Calculated properties

Al<sub>3</sub>Ru<sub>2</sub> [No. 139], free-standing (001) slab, 1.43 nm thick,, 10 atomic layers, both faces Al-terminated and cut 1.26 Å above the next Ru layer, 300 K, current along [110] | PBEsol + non-self-consistent spin-orbit coupling on rescaled r2SCAN geometries (remark: not checked against measurements) | ballistic conductance per width (Fermi level shifted by -0.2 eV): 10.4 G₀/nm | ballistic conductance per width (Fermi level shifted by -0.1 eV): 9.49 G₀/nm | ballistic conductance per width (Fermi level shifted by +0.1 eV): 8.35 G₀/nm | ballistic conductance per width (Fermi level shifted by +0.2 eV): 7.78 G₀/nm
Al<sub>3</sub>Pt<sub>2</sub> [No. 164], free-standing (10-10) slab, 1.9 nm thick,, 16 atomic layers, both faces Al-terminated, 300 K, current along [0001] | PBEsol on rescaled r2SCAN geometries (remark: not checked against measurements) | ballistic conductance per width: 6.23 G₀/nm | ballistic conductance per cross-sectional area: 0.255 ×10¹⁵ S/m² | ratio to the bulk's ballistic conductance per area: 0.773 | ratio to the bulk's conductivity (at the same constant relaxation time): 0.629
NbSi<sub>2</sub> [No. 180], free-standing (0001) slab, 1.1 nm thick,, 5 atomic layers, 300 K, current along [11-20] | PBEsol on rescaled r2SCAN geometries (remark: not checked against measurements) | ballistic conductance per width (Fermi level shifted by -0.2 eV): 7.43 G₀/nm | ballistic conductance per width (Fermi level shifted by -0.1 eV): 7.71 G₀/nm | ballistic conductance per width (Fermi level shifted by +0.1 eV): 6.91 G₀/nm | ballistic conductance per width (Fermi level shifted by +0.2 eV): 6.87 G₀/nm
Al<sub>3</sub>Os<sub>2</sub> [No. 139], free-standing (110) slab, 1.1 nm thick,, 5 atomic layers, 300 K, current along [1-10] | RPBE on rescaled r2SCAN geometries (remark: not checked against measurements) | ballistic conductance per width: 7.86 G₀/nm | ballistic conductance per cross-sectional area: 0.548 ×10¹⁵ S/m² | ratio to the bulk's ballistic conductance per area: 0.984 | ratio to the bulk's conductivity (at the same constant relaxation time): 0.561
HfSi<sub>2</sub> [No. 63], free-standing (010) slab, 2.43 nm thick,, 16 atomic layers, both faces Si-terminated and cut 2.10 Å above the next Hf layer, 300 K, current along [100] | PBEsol on rescaled r2SCAN geometries (remark: not checked against measurements) | ballistic conductance per width: 13.1 G₀/nm | ballistic conductance per cross-sectional area: 0.420 ×10¹⁵ S/m² | ratio to the bulk's ballistic conductance per area: 1.12 | ratio to the bulk's conductivity (at the same constant relaxation time): 0.958
W [No. 229], free-standing (110) slab, 1.12 nm thick,, 5 atomic layers, with 7 Cl atoms/nm² adsorbed in an ordered layer on the top face, 300 K, current along [1-1-1] | RPBE on rescaled r2SCAN geometries (remark: not checked against measurements; the adsorbed atoms are so close that they probably repel and overlap) | ballistic conductance per width (Fermi level shifted by -0.2 eV): 12.8 G₀/nm | ballistic conductance per width (Fermi level shifted by -0.1 eV): 12.8 G₀/nm | ballistic conductance per width (Fermi level shifted by +0.1 eV): 12.5 G₀/nm | ballistic conductance per width (Fermi level shifted by +0.2 eV): 13.8 G₀/nm
Pd<sub>2</sub>Si [No. 189], free-standing (10-10) slab, 1.68 nm thick,, 21 atomic layers, both faces Pd-terminated and cut 0.34 Å above the next Si layer, 300 K, current along [1-210] | PBEsol on rescaled r2SCAN geometries (remark: not checked against measurements) | ballistic conductance per width: 5.77 G₀/nm | ballistic conductance per cross-sectional area: 0.267 ×10¹⁵ S/m² | ratio to the bulk's ballistic conductance per area: 0.758 | ratio to the bulk's conductivity (at the same constant relaxation time): 0.549
Al<sub>3</sub>Cu<sub>2</sub> [No. 164], free-standing (0001) slab, 1 nm thick,, 10 atomic layers, both faces Al-terminated and cut 0.95 Å above the next Cu layer, 300 K, current along [11-20] | RPBE on rescaled r2SCAN geometries (remark: not checked against measurements) | ballistic conductance per width (Fermi level shifted by -0.2 eV): 9.08 G₀/nm | ballistic conductance per width (Fermi level shifted by -0.1 eV): 9.25 G₀/nm | ballistic conductance per width (Fermi level shifted by +0.1 eV): 9.53 G₀/nm | ballistic conductance per width (Fermi level shifted by +0.2 eV): 8.25 G₀/nm
Al<sub>2</sub>Au [No. 225], free-standing (111) slab, 0.35 nm thick,, 3 atomic layers, both faces Al-terminated and cut 0.87 Å above the next Au layer, 300 K, current along [1-21] | RPBE on rescaled r2SCAN geometries (remark: not checked against measurements) | ballistic conductance per width: 4.38 G₀/nm | ballistic conductance per cross-sectional area: 0.965 ×10¹⁵ S/m² | ratio to the bulk's ballistic conductance per area: 1.33 | ratio to the bulk's conductivity (at the same constant relaxation time): 1.31
Al3Hf [I4/mmm], free-standing 0.7 nm thick (112) film, D022 structure, 3 atomic layers, 300 K, current along [1-10] | PBEsol on rescaled r2SCAN geometries (remark: not checked against measurements) | ballistic conductance per width (Fermi level shifted by -0.2 eV): 4.59 G₀/nm | ballistic conductance per width (Fermi level shifted by -0.1 eV): 4.70 G₀/nm | ballistic conductance per width (Fermi level shifted by +0.1 eV): 4.16 G₀/nm | ballistic conductance per width (Fermi level shifted by +0.2 eV): 3.58 G₀/nm
AsTa [No. 109], free-standing (001) slab, 1.17 nm thick,, 8 atomic layers, unlike faces with the top one Ta-terminated, with 8.4 F atoms/nm² adsorbed in an ordered layer on the top face, 300 K, current along the less conductive in-plane <100> axis | r2SCAN (remark: not checked against measurements) | ballistic conductance per width (Fermi level shifted by -0.2 eV): 4.23 G₀/nm | ballistic conductance per width (Fermi level shifted by -0.1 eV): 3.39 G₀/nm | ballistic conductance per width (Fermi level shifted by +0.1 eV): 2.09 G₀/nm | ballistic conductance per width (Fermi level shifted by +0.2 eV): 3.80 G₀/nm
AsNb [No. 109], free-standing (112) slab, 0.68 nm thick,, 6 atomic layers, unlike faces with the top one Nb-terminated, with 3.2 N atoms/nm² adsorbed in an ordered layer on the top face, 300 K, current along [1-10] | PBEsol on rescaled r2SCAN geometries (remark: not checked against measurements; functionals differ widely on its moments) | ballistic conductance per width (Fermi level shifted by -0.2 eV): 1.20 G₀/nm | ballistic conductance per width (Fermi level shifted by -0.1 eV): 1.28 G₀/nm | ballistic conductance per width (Fermi level shifted by +0.1 eV): 1.71 G₀/nm | ballistic conductance per width (Fermi level shifted by +0.2 eV): 1.90 G₀/nm